formula  system  method  remark  result
amorphous In-Ga-Zn-O (In:Ga:Zn = 1:1:4)  O atom (bonded to 2 Ga and 2 Zn at 1.87 to 2.08 Å), quenched structure 4, no defects  r²SCAN with semicore states  such values missed their lab check; a learned potential made the glass  ¹⁷O QCC (C_Q) -2.60 MHz
amorphous In-Ga-Zn-O (In:Ga:Zn = 3:1:2)  O atom (bonded to 4 In; 2.60 Å from the defect) at an O vacancy holding two H (charge +2; as one H on metal and a hydroxyl; the missing O was bonded to 4 In; nearest metals In at 2.0 Å, In at 2.2 Å, In at 2.3 Å, In at 2.5 Å and Ga at 3.5 Å)  r²SCAN  such values missed their lab check; a learned potential made the glass; includes a lasting rearrangement of the glass  ¹⁷O QCC (C_Q) -2.38 MHz; quadrupolar asymmetry 0.41
indium zinc oxide (amorphous, 1 In per 1 Zn)  O atom (bonded to 3 In and 1 Zn; to 2 In and 2 Zn without the defect; 3.58 Å from the defect) at an O vacancy holding one H (charge +1; as H on metal; the missing O was bonded to 3 In and 1 Zn; nearest metals In at 2.0 Å, In at 2.3 Å, In at 2.5 Å, Zn at 2.6 Å and Zn at 2.6 Å)  r²SCAN  such values missed their lab check; a learned potential made the glass  ¹⁷O QCC (C_Q) -1.21 MHz; quadrupolar asymmetry 0.85
amorphous In-Ga-Zn-O (In:Ga:Zn = 3:1:1)  O atom (bonded to 4 In at 2.18 to 2.32 Å), quenched structure 2, no defects  r²SCAN  such values missed their lab check; a learned potential made the glass  ¹⁷O QCC (C_Q) -1.80 MHz; quadrupolar asymmetry 0.13
amorphous In-Ga-Zn oxide (In:Ga:Zn = 1:3:2)  O atom (bonded to 1 In, 1 Ga and 1 Zn; 3.12 Å from the defect) at an O vacancy (charge +2; the missing O was bonded to 2 In, 1 Ga and 1 Zn; nearest metals Ga at 2.1 Å, In at 2.3 Å, Zn at 2.5 Å, In at 2.7 Å and Ga at 3.6 Å)  r²SCAN  such values missed their lab check; a learned potential made the glass; includes a lasting rearrangement of the glass  ¹⁷O QCC (C_Q) 4.95 MHz; quadrupolar asymmetry 0.70
amorphous InGaZnO4 (a-InGaZnO4)  O atom (bonded to 1 In, 1 Ga and 2 Zn; 3.24 Å from the defect) at interstitial H (charge -1; as H on metal; nearest metals Zn at 1.6 Å, In at 1.9 Å, Zn at 2.6 Å, Ga at 3.0 Å and In at 3.3 Å)  HSE06 on r²SCAN geometries  such values missed their lab check; a learned potential made the glass; usually not the lowest form at this charge  ¹⁷O QCC (C_Q) -3.63 MHz
amorphous Ga-Zn oxide (Ga:Zn = 2:1)  O atom (bonded to 2 Ga and 1 Zn; 2.89 Å from the defect) at an O vacancy (charge 0; the missing O was bonded to 1 Ga and 2 Zn; nearest metals Zn at 1.3 Å, Ga at 1.8 Å, Zn at 2.8 Å, Ga at 3.0 Å and Zn at 3.1 Å)  r²SCAN  such values missed their lab check; a learned potential made the glass; includes a lasting rearrangement of the glass  ¹⁷O QCC (C_Q) 5.49 MHz; quadrupolar asymmetry 0.25
amorphous Ga2O3 (a-Ga2O3)  O atom (bonded to 3 Ga; 3.61 Å from the defect) at interstitial H (charge -1; as a hydroxyl; nearest metals Ga at 2.5 Å, Ga at 2.6 Å, Ga at 2.6 Å, Ga at 2.7 Å and Ga at 3.0 Å)  HSE06 on r²SCAN geometries  such values missed their lab check; a learned potential made the glass; metals trap two of the electrons, and in HSE06 such forms are almost never as stable as charge +1  ¹⁷O QCC (C_Q) 4.62 MHz
indium gallium oxide (amorphous, 3 In per 1 Ga)  O atom (bonded to 2 In and 2 Ga; to 1 In and 2 Ga without the defect; 2.70 Å from the defect) at an O vacancy holding one H (charge +1; as H on metal; the missing O was bonded to 3 In and 1 Ga; nearest metals Ga at 1.8 Å, In at 2.3 Å, In at 2.4 Å, In at 2.8 Å and In at 3.7 Å)  HSE06 on r²SCAN geometries  such values missed their lab check; a learned potential made the glass  ¹⁷O QCC (C_Q) -4.14 MHz
amorphous In-Ga-Zn-O (In:Ga:Zn = 1:1:2)  O atom (bonded to 2 Ga and 2 Zn; to 2 Ga and 1 Zn without the defect; 2.89 Å from the defect) at an O vacancy (charge +2; the missing O was bonded to 2 In and 2 Zn; nearest metals Zn at 1.7 Å, In at 2.6 Å, Ga at 3.0 Å, Zn at 3.1 Å and Zn at 3.2 Å)  LAK on r²SCAN geometries  such values missed their lab check; a learned potential made the glass; includes a lasting rearrangement of the glass  ¹⁷O QCC (C_Q) 3.21 MHz
amorphous In-Ga-Zn oxide (In:Ga:Zn = 5:1:3)  O atom (bonded to 2 In and 1 Zn; to 2 In and 2 Zn without the defect; 1.77 Å from the defect) at interstitial H (charge -1; as a hydroxyl; nearest metals Zn at 2.6 Å, In at 2.8 Å, In at 2.9 Å, In at 3.1 Å and In at 3.1 Å)  r²SCAN  such values missed their lab check; a learned potential made the glass; metals trap two of the electrons, and in HSE06 such forms are almost never as stable as charge +1; includes a lasting rearrangement of the glass  ¹⁷O QCC (C_Q) 3.52 MHz; quadrupolar asymmetry 0.42
amorphous In-Ga-Zn-O (In:Ga:Zn = 2:1:1)  O atom (bonded to 1 Ga and 2 Zn; 2.37 Å from the defect) at interstitial H (charge -1; as H on metal; nearest metals In at 1.7 Å, Zn at 2.3 Å, Ga at 3.0 Å, In at 3.4 Å and In at 3.4 Å)  HSE06 on r²SCAN geometries  such values missed their lab check; a learned potential made the glass; usually not the lowest form at this charge  ¹⁷O QCC (C_Q) 6.49 MHz
indium gallium oxide (amorphous, 2 In per 1 Ga)  O atom (bonded to 3 In and 1 Ga; 2.75 Å from the defect) at an O vacancy (charge +2; the missing O was bonded to 2 In and 2 Ga; nearest metals Ga at 2.2 Å, In at 2.6 Å, In at 2.7 Å, Ga at 2.7 Å and Ga at 3.4 Å)  LAK on r²SCAN geometries  such values missed their lab check; a learned potential made the glass  ¹⁷O QCC (C_Q) 2.26 MHz
amorphous In-Ga-Zn-O (In:Ga:Zn = 3:2:1)  O atom (bonded to 3 In and 1 Ga; 2.66 Å from the defect) at an O vacancy (charge 0; the missing O was bonded to 2 In and 2 Ga; nearest metals In at 2.1 Å, In at 2.1 Å, Ga at 2.1 Å, Ga at 2.4 Å and In at 3.5 Å)  LAK on r²SCAN geometries  such values missed their lab check; a learned potential made the glass; the sign means little, as η is near 1  ¹⁷O QCC (C_Q) 2.20 MHz
amorphous In-Ga-Zn-O (In:Ga:Zn = 1:3:6)  O atom (bonded to 4 Zn; 3.51 Å from the defect) at interstitial H (charge -1; as a hydroxyl; nearest metals Zn at 2.4 Å, Zn at 2.4 Å, In at 2.6 Å, Zn at 2.7 Å and Zn at 2.7 Å)  LAK on r²SCAN geometries  such values missed their lab check; a learned potential made the glass; metals trap two of the electrons, and in HSE06 such forms are almost never as stable as charge +1  ¹⁷O QCC (C_Q) 1.62 MHz
amorphous In-Ga-Zn-O (In:Ga:Zn = 2:2:1)  O atom (bonded to 1 In and 2 Ga at 1.84 to 2.19 Å), quenched structure 5, no defects  r²SCAN with semicore states  such values missed their lab check; a learned potential made the glass  ¹⁷O QCC (C_Q) 5.40 MHz